Within a study of an altermagnet's splitting in HSE06 (with r2SCAN+U's k-mesh correction), Al1 Cr2 O12 Ta3 (I41md, no. 109) (remark: from a coarse k-mesh) is found to have a mean altermagnetic splitting in HSE06 of 0.048 eV.